DFT results

1. A-site-ordered perovskite TbCu3Fe4O12: r²SCAN+U specific heat at constant volume at 298 K 0.497 J g⁻¹ K⁻¹